With RPBE//rev-vdW-DF2, we obtain for a Ni₂Si(1 0 2) slab (#62) (outer planes as cut: Si/Si/Si/Si at depths of 0.0/0.1/0.2/0.3 Å, axes: 5.0 × 3.7 × 7.0 Å) (remark: not checked against measurements) a surface energy σ (at mid-range chemical potentials) of 1.95 J m-2.